Computed values

Task: estimate the GGA-PBEsol result for randomly distributed Cu_Si substitutional defects in nickel silicide (NiSi$_{2}$) in Fm$\bar{3}$m (c = 2.9/100 per lattice site, or 4% relative to Si sites only).
Answer: crystallographic density D$_{x}$ 5.05 g/cm³ and volume dilatation referred to a perfect lattice of as many sites (uncertain by no less than 0.5 percentage points) -1.1 %

Task: estimate the r2SCAN+rVV10 result for monoclinic (P21/c) HfO2 with Se on 1.56% of the anion sites (stress-free, Hf32O63Se cell).
Answer: volumetric mass density 10.245 g/cm³ and effective frequency of the polar phonons 336 cm^-1

Task: estimate the GGA-PBEsol result for randomly placed Sb atoms on Al sites in CuAl2 in I4/mcm (2.9 per 100 lattice sites, or 4% of the Al sites).
Answer: crystallographic density D$_{x}$ 4.73 g/cm³ and volume dilatation referred to a perfect lattice of as many sites (uncertain by no less than 0.5 percentage points) 1.6 %

Q: What does GGA-PBEsol give for randomly distributed Pd_Al substitutional defects in Al$_{3}$Sc intermetallic in Pm$\bar{3}$m (c = 2.9/100 per lattice site, or 4% relative to Al sites only)?
A: The crystallographic density D$_{x}$ is 3.33 g/cm³ and the volume dilatation referred to a perfect lattice of as many sites (uncertain by no less than 0.5 percentage points) is -0.5 %.

Q: What does rev-vdW-DF2 give for solid Cr(C11H10)(CO)3 (C11H10 has SMILES C1=CC2CC1c1ccccc12) (molecular crystal, space group Pna21, 4 formula units per primitive cell)?
A: The volumetric mass density is 1.594 g/cm³, the minimum lattice parameter, min(a, b, c) is 8.599 Å, the lattice constant along the cell axis of intermediate length is 9.010 Å, the lattice constant along the longest cell axis is 14.964 Å and the lowest optic mode frequency at the Brillouin-zone centre is 22 cm^-1.

Task: estimate the r2SCAN+rVV10 result for tetragonal (P42/nmc) ZrO2 with C on 1.56% of the anion sites and compensating vacancies on 1.56% of the O sites (stress-free, Zr32CO62 cell).
Answer: volumetric mass density 6.065 g/cm³ and effective frequency of the polar phonons 221 cm^-1

Q: What does r2SCAN+rVV10 give for the tetragonal (P42/nmc) phase of Hf$_{0.25}$Zr$_{0.75}$O$_{2}$ doped with Y on 6.25% of cation sites, with 1.56% of the O sites vacant for charge compensation (relaxed lattice parameters and positions (zero stress), one Zr$_{23}$Hf$_{7}$Y$_{2}$O$_{63}$ SQS, no configurational averaging)?
A: The volumetric mass density is 7.010 g/cm³ and the effective frequency of the polar phonons is 210 cm^-1.

Task: estimate the GGA-PBEsol result for randomly distributed Ni_Mo substitutional defects in Mo in Im$\bar{3}$m (3.0 for every 100 atomic sites of the perfect crystal).
Answer: crystallographic density D$_{x}$ 10.4 g/cm³ and volume dilatation referred to a perfect lattice of as many sites (uncertain by no less than 0.5 percentage points) -0.8 %

Task: estimate the rev-vdW-DF2 result for solid Ca2(iPr-guan)4 (hypothetical molecular crystal built by substitution into the Sr analogue's structure, P$\bar{1}$, 2 f.u. per primitive cell).
Answer: volumetric mass density 1.136 g/cm³

Task: estimate the r2SCAN+rVV10 result for Mg/Nb co-substituted Hf$_{0.5}$Zr$_{0.5}$O$_{2}$ (monoclinic, P21/c) with cation fractions of 6.25% and 12.5%, respectively (relaxed lattice parameters and positions (zero stress), one Hf$_{13}$Zr$_{13}$Nb$_{4}$Mg$_{2}$O$_{64}$ SQS, no configurational averaging).
Answer: volumetric mass density 7.529 g/cm³ and effective frequency of the polar phonons 342 cm^-1

Q: What does GGA-PBEsol give for randomly placed B atoms on Al sites in NiAl in Pm-3m (2.8 per 100 lattice sites, or 6% of the Al sites) (remark: many defects may have changed form on relaxing)?
A: The crystallographic density D$_{x}$ is 6.09 g/cm³ and the volume dilatation referred to a perfect lattice of as many sites (uncertain by no less than 0.5 percentage points) is -1.1 %.

Q: What does r2SCAN+rVV10 give for Mg-doped monoclinic Hf$_{0.5}$Zr$_{0.5}$O$_{2}$ (P21/c) with Mg on 6.25% of cation sites and charge-compensating vacancies on 3.12% of O sites (polar-phase (111) in-plane lattice, ε$_{∥}$ = -2%, this phase in its lowest-energy epitaxial orientation, single quasirandom Hf$_{15}$Zr$_{15}$Mg$_{2}$O$_{62}$ supercell) (remark: the monoclinic phase is strongly distorted)?
A: The volumetric mass density is 7.738 g/cm³ and the effective frequency of the polar phonons is 307 cm^-1.

Task: estimate the r2SCAN+rVV10 result for the tetragonal (P42/nmc) phase of ZrO$_{2}$ with cation-site Sc on 6.25% of cation sites and anion-site H on 3.12% of anion sites (relaxed lattice parameters and positions (zero stress), one Zr$_{30}$Sc$_{2}$O$_{62}$H$_{2}$ SQS, no configurational averaging).
Answer: volumetric mass density 5.933 g/cm³ and effective frequency of the polar phonons 222 cm^-1

Task: estimate the rev-vdW-DF2 result for solid In2(CH2SiMe3)4(dmae)2 (CH2SiMe3 has SMILES C[Si](C)(C)[CH2-]) (molecular solid, C2/c, 2 f.u. per primitive cell).
Answer: volumetric mass density 1.326 g/cm³ and unique-axis length 18.230 Å